Computed values

PBE0-D3(BJ)//ωB97X-D3(BJ) predicts that the gas-phase dissociative ionization e⁻ + GaH2(NEtMe) → GaH(NEtMe) + H⁺ + 2 e⁻ (remark: not checked against measurements) has a 0 K thermochemical threshold energy of 16.96 eV.
rev-vdW-DF2 gives SiCl2 adsorbed on bare W(110) (coverage 0.88 per nm², reacted: split into SiCl (on W) and Cl (on W), 1 Si-Cl bond opened) (remark: the same calculation in r2SCAN+rVV10 missed its lab check; other products may be lower) a reactive adsorption energy relative to the gas-phase molecule (negative = exothermic) of -4.26 eV.
RPBE-D3//r2SCAN+rVV10 gives SiCl4 on fluorinated α-Al2O3(0001) with a terminal F coverage of 5.1 nm⁻² and a bridging F coverage of 5.1 nm⁻² (undissociated, 0.73 molecules/nm²) (remark: not checked against measurements) an adsorption energy (negative if bound) of -0.22 eV.
CCSD(T)//ωB97X-D3(BJ) gives gaseous SiBr3 (name: tribromosilyl radical) an adiabatic ionisation energy of 7.58 eV.
r2SCAN on r2SCAN+rVV10 geometries gives an N atom (in C6H19BHfN3O2; bonded to 2 C and Hf; one of 3 alike) of the adsorbed product of the step B-O-H* + Hf(NMe2)4 → B-O-Hf(NMe2)3* + HNMe2 (earlier: BCl3 binds at O-H and loses Cl as HCl, then H2O replaces the grafted group's Cl with OH, releasing HCl (twice)) on (101)-oriented α-cristobalite SiO2 with a single-silanol surface concentration of 4.9 × 10¹⁴ cm⁻² (surface coverage 0.61 nm⁻²) (remark: the product may have lower forms) a ground-state partial charge on N from Bader analysis of -1.29 e, a net Bader charge of the core-ionized nitrogen atom, core-hole charge included of -1.20 e, a Bader electron gain ΔN of the adsorbate in response to core ionization (overestimates the transferred charge) of 0.09 and a highest minus lowest initial-state N 1s core-level shift (CLS) among like atoms of 0.19 eV.
LAK on r2SCAN geometries predicts that an O atom (bonded to 4 In; 2.95 Å from the defect) at interstitial H (charge -1; as a hydroxyl; nearest metals In at 2.6 Å, In at 2.7 Å, In at 3.0 Å, In at 3.1 Å and In at 3.2 Å) in glassy In2O3 (remark: such values missed their lab check; a learned potential made the glass; it may ionize in a larger cell; metals trap two of the electrons, and in HSE06 such forms are almost never as stable as charge +1; includes a lasting rearrangement of the glass) has a C_Q(¹⁷O) of -1.00 MHz.
r2SCAN meta-GGA predicts that c-Ge (Fd-3m) containing 1.4×10²¹ As atoms per cm³ on lattice sites (3.12 at.%) (periodic dopants in charge state q = 0, undoped lattice parameters from r2SCAN, w/o SOC, CB edge taken as E_c(L)) (remark: not checked against measurements) has a Fermi level position above the conduction band edge of the undoped host in the rigid-band approximation (RBA) at the same electron count of 0.530 eV and a rigid-band density of states at the Fermi level of the undoped host at the same electron concentration of 7.2e+21 per eV per cm³.
harmonic transition-state theory on rev-vdW-DF2 predicts that the reaction cyclo[CCCH2CHCCCH2CH]* → CCH2CHCCCH2CHC* on Ir(111) (remark: this method missed its lab check on barriers) has a log10(k_f/s⁻¹) at 200 °C of 0.5, a log10(k_f/s⁻¹) at 300 °C of 2.8, a log10(k_f/s⁻¹) at 400 °C of 4.4 and a log10 k_b(300 °C) in s⁻¹, backward reaction of -3.1.
rev-vdW-DF2//r2SCAN+rVV10 predicts that the etch step (*Ge)3GeH + HCl(g) → (*Ge)3GeCl + H2(g) (HCl replacing H) on H-terminated Ge(111) (one H per surface Ge atom) (in-plane cell area of 1.25 nm²) (remark: not checked against measurements) has a reactant adsorption energy (negative if bound) of -0.15 eV, an E(separated products) − E(separated reactants) of -0.78 eV, a relative energy of the adsorbed product state (separated reactants = 0) of -0.82 eV and a desorption energy of the gas-phase product of 0.04 eV.
ωB97M-V//ωB97X-D3(BJ) gives gaseous SiF2(OtBu) (name: (tert-butoxo)difluorosilicon) a weight of Si-centered 3s orbitals in the vertical-ionization hole orbital of 34 %, a weight of Si-centered 3p orbitals in the vertical-ionization hole orbital of 28 %, a weight of O-centered 2p orbitals in the vertical-ionization hole orbital of 14 %, a weight of F-centered 2p orbitals in the vertical-ionization hole orbital of 13 %, a fraction of the orbital vacated by vertical ionization not spanned by the occupied free-atom shells of 7 % and a root-mean-square radius of the orbital emptied on vertical ionisation of 1.6 Å.
rev-vdW-DF2//r2SCAN+rVV10 gives the etch reaction Cu(s) + 2 HCl(g) + TMEDA(g) → CuCl2(TMEDA)(g) + H2(g) (TMEDA = tetramethylethylenediamine) of bulk Cu crystal (space group Fm-3m) (remark: only r2SCAN+rVV10 has a lab check's verdict) an overall reaction energy, normalized per atom removed of -0.29 eV.
DD-PBE0 on r2SCAN geometries predicts that an extra Cu atom in fluorosilicate glass (SiOF) with 7% F (ensemble mean over amorphous models, lowest-energy site in each) (remark: not checked against measurements; the glass is a bond-switching model) has a (2+/+) CTL above the VBM of 3.30 eV, a (+/0) CTL above the VBM of 7.71 eV and a (0/−) CTL above the VBM of 7.81 eV.
transition-state theory on r2SCAN+rVV10 predicts that the reaction Si-CH3 + HBr → Si-Br + CH4 of one molecule with one Si-CH3 bond in organosilicate glass (SiCOH) with CH3/Si = 2/3 (Si27C18O45H54 model) (one site picked for a low-lying product, d(Si–C) = 1.85 Å, attacked Si bound to 3 O + 1 C, leaving C to 3 H + 1 Si, ∠Si–C–X = 111°, 111°, 111°) (remark: not checked against measurements; the glass is a bond-switching model; no tunnelling or back reaction) has a base-10 logarithm of the ZPE-inclusive rate prefactor in s⁻¹ at 900 °C of 12.4.
PBE0-D3(BJ)/SMD//B3LYP-D4 with no outer waters predicts that the complexation equilibrium [Co(H2O)6]²⁺ + H2PO4⁻ ⇌ [Co(H2PO4)(H2O)5]⁺ + H2O in water (ligand, in any protonation state: phosphate) (remark: the same calculation in ωB97M-V/SMD missed its lab check; the method's mean absolute error on like measurements is 8.8 log units) has a log10 of the association constant at 25 °C of 5.3.
DFT-LDA gives rutile-structured TiO2 with 2 aluminum substituted for titanium and 1 missing oxygen atom per 16 formula units (coherent (101) epitaxy on IrO2, most stable of the configurations tested, Cm) (remark: not checked against measurements; the rutile cell can't hold a distortion that may lower it; functionals give different space groups; for one orientation of the dopants) an energy cost of straining the stress-free cell of 5.8 meV per formula unit, an average in-plane normal stress (positive in tension) of -1.6 GPa, an in-plane misfit strain from the basal lattice constant (tensile positive) of -2.13 % and a c-parameter misfit strain imposed on the film plane (+ tensile, − compressive) of 7.81 %.
r2SCAN+rVV10 predicts that wurtzite Al0.75Sc0.25N doped with Hf (6.25% of cation sites), charge-compensated by cation vacancies (2.08% of cation sites) ((0001) growth plane, +2% biaxial strain, disorder represented by a single quasi-random Al32Sc12Hf3N48 supercell) has a mass per unit volume of 3.896 g/cm^3, an effective polar phonon frequency perpendicular to the c axis of 589 cm-1 and an effective polar-mode frequency along the c-axis of 423 cm-1.
r2SCAN+rVV10 gives polar orthorhombic (Pca21) ZrO2 with Ga on 12.5% of the cation sites and F on 6.25% of the anion sites (mechanically free, single Zr28Ga4O60F4 SQS, monodomain, long axis as 1, polarization as 3, sign of P taken from the fluorite reference) (remark: not checked against measurements; functionals disagree widely) a 33 component of the piezoelectric stress tensor e of -1.55 C/m².
PBE0-D3(BJ)//ωB97X-D3(BJ) gives the gas-phase dissociative ionization e⁻ + SiCl2(NMe3) → SiCl2⁺ + NMe3 + 2 e⁻ (remark: not checked against measurements) a 0 K thermochemical threshold energy of 10.67 eV.
PBEsol ΔSCF on r2SCAN+rVV10 geometries predicts that a C atom (in CH5AlN; bonded to 3 H and Al) of the adsorbed product of the step N-AlMe2* + NH3 → N-AlMe(NH2)* + CH4 (earlier: AlMe3 monomer binds at N-H and loses Me as CH4) on NH2/H-terminated AlN(10-10) (one NH2 on each top-layer Al, one H on each top-layer N) (surface coverage 1.08 nm⁻²) (remark: not checked against measurements; the product may have lower forms) has a chemical shift of the carbon 1s binding energy relative to carbon bound to 3 H and Al in vapour-phase trimethylaluminium of -1.66 eV.
HSE06 hybrid DFT gives polar orthorhombic (Pca21) Hf0.5Zr0.5O2 with Al on 6.25% of the cation sites, Ce on 3.12% of the cation sites and compensating vacancies on 1.56% of the O sites (stress-free, one quasi-random Zr15Hf14Al2CeO63 cell, single domain, axis 1 the long one and 3 along the polarization as counted from fluorite) (remark: not checked against measurements) an elastic stiffness coefficient c11 (Voigt notation) of 318 GPa, an elastic stiffness coefficient c22 (Voigt notation) of 393 GPa, an elastic stiffness coefficient c33 (Voigt notation) of 383 GPa, an elastic stiffness coefficient c23 (Voigt notation) of 130 GPa, an elastic stiffness coefficient c13 (Voigt notation) of 96 GPa and an elastic stiffness coefficient c12 (Voigt notation) of 129 GPa.
r2SCAN meta-GGA gives Ca-doped Al0.67Sc0.33N in the planar-constrained layered hexagonal phase (6.25% cation substitution, compensating vacancies at 2.08% of N sites) (zero external stress, random alloy modelled by one Al29Sc16Ca3N47 SQS) (remark: not checked against measurements) a lattice parameter a of 3.494 Å and a unit-cell parameter c of 4.310 Å.
r2SCAN meta-GGA predicts that a stack of monoclinic HfO2(010) between Mo(110) electrodes with 5.6 more O per nm² (interface-1) (remark: one small model of the interface; the same calculation in HSE06 failed its lab check) has an electron Schottky barrier height at the metal/oxide interface of 1.32 eV.
PBEsol (partly with r2SCAN force constants) + T-matrix and Boltzmann transport predicts that Ta on Si's site in 3C-SiC (space group F-43m) (charge +1, no free-carrier scattering, 1e20 defects/cm³) (remark: the same calculation in r2SCAN missed its lab check on dopants that give free carriers; the defect's scattering is probably a little low; from a small supercell, whose images affect the defect strongly) has an avg. phonon-defect relaxation rate 1/τ_def (f = 2 THz) of 4.6 ns⁻¹, an avg. phonon-defect relaxation rate 1/τ_def (f = 3 THz) of 93 ns⁻¹, an avg. phonon-defect relaxation rate 1/τ_def (f = 4 THz) of 750 ns⁻¹, an avg. phonon-defect relaxation rate 1/τ_def (f = 6 THz) of 100 ns⁻¹, an avg. phonon-defect relaxation rate 1/τ_def (f = 8 THz) of 90 ns⁻¹ and an avg. phonon-defect relaxation rate 1/τ_def (f = 12 THz) of 79 ns⁻¹.
optB88-vdW//rev-vdW-DF2 predicts that SiH4* → SiH3* + H* on Mo(110) already carrying 10.7 × 10¹⁴ Si adatoms/cm² (A = 1.12 nm²) (remark: not checked against measurements) has a surface reaction energy ΔE, each adsorbate in its own cell of -0.93 eV.
r2SCAN meta-GGA gives antipolar orthorhombic (Pbca) HfO2 doped with 18.8 cat.% La, charge-compensated by oxygen vacancies on 4.69% of the O sites (zero external stress, random alloy modelled by one Hf26La6O61 SQS) (remark: not checked against measurements; the polar phase is strongly distorted; the antipolar phase is strongly distorted) an energy relative to the polar orthorhombic Pca2_1 phase of -26.9 meV per formula unit.
r2SCAN+rVV10 gives (1,3-cyclohexadiene)(p-cymene)ruthenium adsorbed on a full inhibitor layer of acetylacetone (enol) (bound by Hacac + NH2* → C5H7O2* + NH3; 3.4 per nm²), less one molecule per cell, on amorphous Si3N4 with 4.3 NH2 and 4.3 NH per nm² (1.16 nm² cell) (remark: crowded by its periodic images; one patch of a glass that a learned potential made; the slab has a lower form) a smallest adsorbate–inhibitor H–H separation of 2.01 Å, a height of the precursor's Ru relative to the undisturbed layer's topmost non-H atom of 2.1 Å and a total Bader charge of the adsorbed molecule of 0.01 e.
HSE06 on r2SCAN geometries gives an O atom (bonded to 2 Ga; 3.78 Å from the defect) at an O vacancy (charge 0; the missing O was bonded to 2 In, 1 Ga and 1 Zn; nearest metals Zn at 1.7 Å, Ga at 1.7 Å, In at 2.6 Å, In at 3.0 Å and In at 3.7 Å) in a-InGaZnO (In:Ga:Zn = 3:2:1) (remark: such values missed their lab check; a learned potential made the glass) a C_Q(¹⁷O) of 5.27 MHz.
r2SCAN meta-GGA gives fluorine on the oxygen site paired with nitrogen on the oxygen site in rutile O2Sn (space group P4_2/mnm, no. 136) (charge state 0) an average partial charge from Bader analysis of 2 tin atoms 1.7 Å away from the defect center of 2.48 e, an average partial charge from Bader analysis of 4 oxygen atoms 2.6 Å away from the defect center of -1.29 e, a Sn Bader charge (one atom, 3.4 Å from the defect center) of 2.51 e, a Sn Bader charge (one atom, 3.5 Å from the defect center) of 2.59 e, an average partial charge from Bader analysis of 4 oxygen atoms 3.9 Å away from the defect center of -1.28 e and an average partial charge from Bader analysis of 3 oxygen atoms 4.0 Å away from the defect center of -1.29 e.
HSE06 hybrid DFT predicts that Gd,F-codoped monoclinic Hf0.5Zr0.5O2 (P21/c) with Gd on 3.12% of cation sites and F on 1.56% of anion sites (zero external stress, random alloy modelled by one Zr16Hf15GdO63F SQS) (remark: not checked against measurements) has a ⟨ε_∞⟩ of 4.35.
rev-vdW-DF2 gives gaseous Sn(C6H6NSe)(Me)2Cl (C6H6NSe has SMILES Cc1cccnc1[Se-]) (from the crystal with space group P21/c, 4 formula units per primitive cell) a permanent dipole moment of 7.01 D, a mean Sn-Cl bond length of 2.431 Å, a mean Sn-Se bond length of 2.610 Å, a mean Sn-N bond length of 2.526 Å and a mean Sn-C bond length of 2.152 Å.
LDA on rescaled PBEsol geometries predicts that the open step along [1-100] on the (0001) surface of Ru (space group P63/mmc) (unreconstructed, one layer high) (remark: the same calculation in r2SCAN+rVV10 missed its lab check) has a formation energy per unit step length extrapolated to the non-interacting step limit from terrace widths between 4.0 and 9.4 Å of 271.4 meV/Å.
rev-vdW-DF2 predicts that Al(N(CH3)2)Br2 adsorbate on Al3Ti(110) with Al termination (remark: this method missed its lab check) has an adsorption energy E_ads (negative = bound) of -2.57 eV and a formation energy w.r.t. Al(s) + HBr(g) + CH4(g) + NH3(g) + H2(g) of -3.09 eV.